Simulation summary

r2SCAN+rVV10 with the gap of HSE06, with independent particles gives ordered MoSe0.5S1.5 [P3m1, trigonal] a max. principal optical refractive index extrapolated to zero photon energy of 3.77 and a WDD single-effective-oscillator energy Eo of 3.6 eV. r2SCAN with the gap of HSE06, with independent particles gives Sr5ZrTi4O15 [R-3m] a max. principal optical refractive index extrapolated to zero photon energy of 2.17 and a WDD single-effective-oscillator energy Eo of 7.6 eV. r2SCAN with the gap of HSE06, with independent particles gives wolframite-type magnesium tungstate a max. principal optical refractive index extrapolated to zero photon energy of 2.14 and a WDD single-effective-oscillator energy Eo of 8.5 eV. r2SCAN+rVV10 with the gap of G0W0@r2SCAN, with independent particles gives Mg4Te3Se [P-4m2] (gap: G0W0) a max. principal optical refractive index extrapolated to zero photon energy of 2.13 and a WDD single-effective-oscillator energy Eo of 7.0 eV.